scalar-relativistic r2SCAN gives an isolated pair of neutral F and Br atoms (lowest electronic state found) an energy of the next electron configuration found above the lowest (0.2 Å apart) of 0.96 eV, an energy of the next electron configuration found above the lowest (0.25 Å apart) of 0.85 eV and an energy of the next electron configuration found above the lowest (0.45 Å apart) of 0.41 eV.

r2SCAN+rVV10 gives a wurtzite AlN(0001) thin-film capacitor with its top and bottom W(110) electrodes shorted together (6 cation planes thick, bcc W strained to fit the film, abrupt single-domain model, at the interface that the polarization points away from) (remark: not checked against measurements) a distance from the film's outermost cations to the electrode's first plane of 2.62 Å, a buckling of the electrode's first plane of 0.05 Å, a Bader charge of the nearer half of the electrode of 4.15 e/nm², a mean Bader charge of the film's outermost N of -2.16 e and a greatest height of the film's N beyond its outermost cations of 0.74 Å.

ωB97M-V//ωB97X-D3(BJ) gives gaseous Fe(CO)3(OH2) (name: aquatricarbonyliron) a Fe 3d share of the orbital emptied by vertical ionization of 59 %, a C 2p share of the orbital emptied by vertical ionization of 20 %, a O 2p share of the orbital emptied by vertical ionization of 16 % and a root-mean-square radius of the orbital emptied by vertical ionization of 1.6 Å.

transition-state theory on r2SCAN+rVV10 gives bis(ethylcyclopentadienyl)ruthenium adsorbed on a full inhibitor layer of benzenethiol (bound by PhSH → C6H5S* + ½ H2; 5.4 per nm²), less one molecule per cell, on clean Cu(111) (1.48 nm² surface unit cell) (remark: not checked against measurements; with estimated vibrations) a log10 of the rate constant of molecular desorption in s⁻¹ (150 °C) of 12.3.

r2SCAN+rVV10 predicts that In-doped wurtzite GaN with In on 16.7% of cation sites ((0001) film, in-plane biaxial strain 0%, a single quasi-random Ga40In8N48 configuration) (remark: not checked against measurements) has an electromechanical coupling kt² of 2.2 %.

RPBE gives substitutional Zn in α-Ti (P6_3/mmc, #194) (remark: the same calculation in PBEsol missed its lab check) a relaxation volume of -3.4 Å³, a slope of the formation energy with tensile biaxial strain in the (001) plane of 42 meV/% and a slope of the formation energy with tensile strain under uniaxial stress along [100] of 13 meV/%.

r2SCAN+rVV10 predicts that the 12-cation-layer α-Al2O3(10-10) slab (corundum, R-3c) in vacuum (Miller indices referred to a 4.8 × 4.8 × 13.0 Å cell, 3 HF adsorbed per 62 Å² surface cell on each side) (remark: not checked against measurements) has an effective coordination number in cation layer 1 (counted from the surface, mean of both faces) of 4.6, an effective coordination number in cation layer 2 (counted from the surface, mean of both faces) of 5.5, an effective coordination number in cation layer 3 (counted from the surface, mean of both faces) of 5.6, an effective coordination number in cation layer 4 (counted from the surface, mean of both faces) of 5.8, an effective coordination number in cation layer 5 (counted from the surface, mean of both faces) of 5.8 and an effective coordination number in cation layer 6 (counted from the surface, mean of both faces) of 5.8.

transition-state theory on rev-vdW-DF2//r2SCAN+rVV10 predicts that the reaction O-H* + HfCp2Me2 → O-Hf(C5H5)Me2* + CpH (HfCp2Me2 = bis(cyclopentadienyl)dimethylhafnium) at a full inhibitor layer of trimethoxy(propyl)silane (bound by Si(nPr)(OMe)3 + H* → SiC5H13O2* + CH4O; 2.5 per nm²), less one molecule per cell, on non-crystalline HfO2 with 6.7 surface OH groups per square nanometer (1.19 nm² supercell, gas pressure 10 Pa) (remark: not checked against measurements; from a constrained structure, not a true saddle; one patch of a glass that a learned potential made; with estimated vibrations) has a log10 of the net rate per site in s⁻¹, ignoring competing reactions (150 °C) of -26.0, a log10 of the net rate per site in s⁻¹, ignoring competing reactions (250 °C) of -21.6 and a log10 of the net rate per site in s⁻¹, ignoring competing reactions (350 °C) of -18.5.

ωB97X-D3(BJ) gives gaseous InF3(SMe2) (name: (dimethyl sulfide)trifluoroindium) a Hirshfeld charge on the In atom of 0.72 e, a Hirshfeld charge on each F atom of -0.37 e and a Hirshfeld charge on the dimethyl sulfide ligand of 0.39 e.

HSE06 + Boltzmann transport with a constant mean free path predicts that SrPd4B (Pnma, #62) (relaxed using the r2SCAN functional, b the shortest axis and c the longest) (remark: the same calculation in r2SCAN missed its lab check; the mean Hall coefficient's sign depends on the scattering that is assumed; so anisotropic that a polycrystal's value can lie far from the mean) has an ordinary weak-field Hall coefficient at 295 K (negative if electron-like) (field along a) of 7.72 ×10⁻¹⁰ m³/C, an ordinary weak-field Hall coefficient at 295 K (negative if electron-like) (field along b) of -1.39 ×10⁻¹⁰ m³/C, an ordinary weak-field Hall coefficient at 295 K (negative if electron-like) (field along c) of -7.51 ×10⁻¹⁰ m³/C and an ordinary weak-field Hall coefficient at 295 K (negative if electron-like) (averaged over directions) of -0.394 ×10⁻¹⁰ m³/C.

ωB97M-V/SMD//B3LYP-D4 with no outer waters gives aqueous-phase [Ce(OH)2(H2O)5]+ (distorted capped trigonal prismatic, doublet) an intrinsic atomic orbital charge on Ce of 1.39 e, a mean intrinsic atomic orbital charge per water ligand of 0.14 e, a mean intrinsic atomic orbital charge per hydroxide ligand of -0.54 e, an intrinsic atomic orbital charge on the most positive H of 0.427 e and a spin population on Ce of 1.01.

r2SCAN meta-GGA gives N at an interstitial site in Al3Sc (Pm-3m, #221) (1 bar N2 atmosphere, in the absence of compound formation) (remark: not checked against measurements; beyond the dilute limit, so only a formal value) a log10 of the solubility in N atoms per host atom (100 °C) of 4.4, a log10 of the solubility in N atoms per host atom (400 °C) of 0.4 and a log10 of the solubility in N atoms per host atom (800 °C) of -1.3.

HSE06 hybrid DFT gives a substitutional Zn impurity at the Si site in sinoite (Si2N2O) (lowest-energy structure taken separately for each charge) (remark: the supercell may bias an open shell's anisotropy; not checked against measurements) a slope of the formation energy with tensile biaxial strain in the (001) plane (charge -1, Fermi level at the valence band top) of -169 meV/% and a slope of the formation energy with tensile strain under uniaxial stress along [100] (charge -1, Fermi level at the valence band top) of -104 meV/%.

ωB97M-V//ωB97X-D3(BJ) predicts that the gas-phase dissociative ionization e⁻ + furan → C4H3O⁺ (SMILES [c]1ccoc1) + H + 2 e⁻ has a thermochemical threshold energy at 0 K of 14.03 eV.

PBE0-D3(BJ)//ωB97X-D3(BJ) predicts that the gas-phase dissociative ionization e⁻ + AlMe(NH3) → AlMe + NH3⁺ + 2 e⁻ (remark: not checked against measurements) has a thermochemical threshold energy at 0 K of 10.48 eV.

PBE0-D3(BJ)/SMD//B3LYP-D4 predicts that the H3PO4-facilitated rupture of the Si–N linkage Si(NH2)2-NH by H2O in a cyclic Si(NH2)2NH(SiH2NH)2 cluster model of silicon nitride under aqueous conditions (microsolvated by 3 extra waters, 1 mol/L etchant, associative route) (remark: this method missed its lab check; the change with temperature is unreliable; another path, with a much lower barrier, may be taken instead; ωB97M-V's Si-N barriers are far below those from measured etch rates) has a log10 of the Eyring rate per bond in s⁻¹ (80 °C, 1 mol/L of etchant) of 5.9 and a log10 of the Eyring rate per bond in s⁻¹ (160 °C, 1 mol/L of etchant) of 6.9.

optB88-vdW//rev-vdW-DF2 predicts that the reaction CH3C(CH2)CH2* → tmm* + H* on Al-terminated θ-CuAl2(001) (tmm: trimethylenemethane) (remark: not checked against measurements) has a reaction energy (each species adsorbed separately) of -0.24 eV.

HSE06 hybrid DFT gives an O interstitial in alpha-quartz SiO2 (P3_221, #154) (net magnetization 0 μB (q = 0), 1 μB (q = -1)) (remark: a lower electronic state was found; from an extrapolated curve; such barriers missed their lab check, and real ones can be far lower) a classical capture barrier from the configuration-coordinate curves (electron capture at charge 0) of 0.28 eV, a Marcus capture barrier (electron capture at charge 0) of 0.08 eV and a Marcus capture barrier (hole capture at charge -1) of 0.03 eV.

ωB97M-V//ωB97X-D3(BJ) gives anion dissociation (PtH2⁻ → PtH + H⁻, gas phase) (remark: not checked against measurements; includes a large, rough spin-orbit shift) a dissociation energy at 0 K of 2.99 eV.

harmonic transition-state theory on RPBE//rev-vdW-DF2 gives SiH2F2(ads) → SiH2F(ads) + F(ads) on hexagonal MoSi2(10-11) (Si termination) a log10 of the forward rate constant in s⁻¹ (200 °C) of 0.3, a log10 of the forward rate constant in s⁻¹ (300 °C) of 2.2, a log10 of the forward rate constant in s⁻¹ (400 °C) of 3.5 and a log10 of the reaction probability per collision from the gas (300 °C) of -13.8.

r2SCAN meta-GGA predicts that an O atom (bonded to 4 In; 3.17 Å from the defect) (the higher in coupling of 2 such) at an O vacancy (charge +2; the missing O was bonded to 3 In; nearest metals In at 2.2 Å, In at 2.4 Å, In at 2.6 Å, In at 3.2 Å and In at 3.6 Å) in amorphous In2O3 (remark: such values missed their lab check; a learned potential made the glass) has a quadrupole coupling C_Q of ¹⁷O of -1.78 MHz and a field-gradient asymmetry η of 0.38.

r2SCAN+rVV10 predicts that the reaction Cl* + H* → HCl(g) (recombinative desorption) at the two atoms of one dimer (Si-Cl and Si-H) on H-passivated Si0.25Ge0.75(001)-2×1, except at the reaction site (surface cell area 2.51 nm²) (remark: one random arrangement of the alloy) has a zero-point correction to the activation barrier of -0.05 eV and a zero-point correction to the reaction energy (to the separated products) of -0.08 eV.

HSE06 + Boltzmann transport with a constant mean free path predicts that beta-V2H (C2/m, #12) (relaxed using the r2SCAN functional, b the shortest axis and c the longest) (remark: not checked against measurements; the lattice has imaginary phonons at 295 K in one or more functionals) has a transverse orbital magnetoresistance Δρ/ρ (averaged over three axes, with field times mean free path at 100 T nm) of 0.54 %, a transverse orbital magnetoresistance Δρ/ρ (averaged over three axes, with field times mean free path at 1000 T nm) of 19 %, a longitudinal orbital magnetoresistance Δρ/ρ (averaged over three axes, with field times mean free path at 100 T nm) of 0.28 % and a longitudinal orbital magnetoresistance Δρ/ρ (averaged over three axes, with field times mean free path at 1000 T nm) of 10 %.

r2SCAN with a full core hole gives an O atom (neighbours Ga at 1.81 Å (which has 4 O), Zn at 1.99 Å (4 O), In at 2.06 Å (4 O); 1.8 Å from the defect) at an O vacancy (charge +2; the missing O was bonded to 3 In and 1 Ga; nearest metals Ga at 2.1 Å, In at 2.4 Å, In at 2.4 Å, In at 2.6 Å and In at 3.1 Å) in low-density a-InGaZnO4 (ρ = 5.53 g/cm³) (1 eV broadening, energies calibrated against the measured ZnO peak) (remark: not checked against measurements; a learned potential made the glass) a peak cross-section of the O K-edge absorption (1st of 3 peaks) of 0.68 Mb, a peak cross-section of the O K-edge absorption (2nd of 3 peaks) of 1.14 Mb and a peak cross-section of the O K-edge absorption (3rd of 3 peaks) of 0.46 Mb.